DFT-PBEsol gives Ga<sub>3</sub>Ir<sub>4</sub>Ta [I4/mmm] a bulk modulus K of 254 GPa.

DFT-r2SCAN gives Li<sub>6</sub>N<sub>14</sub>Ta<sub>7</sub> [R-3] a formation energy per atom of -1.1 eV/atom.

DFT-r2SCAN predicts that In<sub>4</sub>Sr<sub>5</sub> [C2/m] has a computed E<sub>gap</sub> of 0.0 eV.

a learned potential, on a structure that the potential relaxed and DFT didn't predicts that Mn<sub>19</sub>N<sub>20</sub>Re [P4/mmm] has a volume of the MLFF-optimized structure without DFT optimization of 10.00 A^3/atom, a MLIP formation energy (MLIP-relaxed structure, no DFT relaxation) of -0.226 eV/atom and a MLIP energy above competing phases (MLIP-relaxed structure, no DFT relaxation) of 110 meV/atom.

DFT-r2SCAN gives a Ga<sub>3</sub>Ni<sub>4</sub>Sb(10-11) slab [R3] (remark: on the NiGa side of (10−11), next to Ni) a r2SCAN activation energy for dissociation of adsorbed H<sub>2</sub> of 0.27 eV, a H<sub>2</sub> dissociation TS energy (r2SCAN) of -0.25 eV and a dissociative chemisorption energy of H<sub>2</sub> with fragments on neighbouring sites at the r²SCAN level of -0.30 eV.

r2SCAN+rVV10 predicts that As<sub>8</sub>Na<sub>2</sub>Sn<sub>2</sub>Zn<sub>7</sub> [Pmmn] has a computed E<sub>gap</sub> of 0.1 eV.

r2SCAN+rVV10 gives Be4Ga3Ge2As3Te4 [P2221] a computed E<sub>gap</sub> of 1.4 eV.

DFT-r2SCAN predicts that N<sub>2</sub>NaO<sub>2</sub>Zr<sub>3</sub> [R-3m] has a G-modulus of 94 GPa and a Young's modulus (Y) of 235 GPa.

r2SCAN+rVV10 gives AsCs<sub>2</sub>InTe [Pbcm] a D<sub>calc</sub> of 4.59 g cm⁻³, an energy relative to competing phases of 48 meV/atom and a cohesive energy E<sub>c</sub> of 2.80 eV/atom.

r2SCAN+rVV10 gives FLaTe [P6<sub>3</sub>/mmc] a volume of 24 A^3/atom.

DFT-r2SCAN predicts that Al<sub>2</sub>BaPtRu<sub>3</sub>Zr<sub>2</sub> [P4/nmm] has a formation energy per atom of -0.7 eV/atom.

DFT-r2SCAN gives AlCu<sub>3</sub>Lu<sub>2</sub>S<sub>6</sub> [P31m] a computed E<sub>gap</sub> of 1.4 eV.

DFT-r2SCAN gives IrTaW<sub>2</sub> [P4/nmm] a D<sub>calc</sub> of 19.03 g cm⁻³, an energy relative to competing phases of 117 meV/atom, a cohesive energy E<sub>c</sub> of 7.96 eV/atom and a density of states at the Fermi energy of 0.46 per eV per atom.

the study of adsorption in HSE06+D4 (starting from r2SCAN's structures) predicts that a Rh<sub>2</sub>Zr(0 1 3) slab [Pnma] has a ΔE<sub>ads</sub>(OH) at the HSE06-D4 level of -1.48 eV.

DFT-r2SCAN predicts that the (10-11) surface of hR24-WB3 [R-3m] has a surface energy γ of 2.9 J/m^2.

r2SCAN+rVV10 gives an As<sub>4</sub>GeHg<sub>2</sub>Sn(1 0 0) slab [I-4] a surface energy γ of 0.6 J/m^2.